Computed values

| Compound | System | Method | Remark | Log10 of the net rate per site in s⁻¹, ignoring competing reactions (150 °C) | Log10 of the net rate per site in s⁻¹, ignoring competing reactions (250 °C) | Log10 of the net rate per site in s⁻¹, ignoring competing reactions (350 °C) |
|---|---|---|---|---|---|---|
| amorphous SiO2 with 4.1 OH per nm² | reaction Ru(tmm)(CO)3 → Ru(tmm)(CO)2* + CO (Ru(tmm)(CO)3 = tricarbonyl(trimethylenemethane)ruthenium) at a full inhibitor layer of (tert-butyl)(dimethylamino)dimethylsilane (bound by SiMe2(tBu)(NMe2) + H* → SiC6H15* + C2H7N; 2.1 per nm²), less one molecule per cell,, 1.45 nm² cell, gas at 10 Pa | transition-state theory on HSE06-D3(BJ)//r2SCAN+rVV10 | not checked against measurements; one patch of a glass that a learned potential made; the slab has a lower form; with estimated vibrations | -15.8 | -13.2 | -11.3 |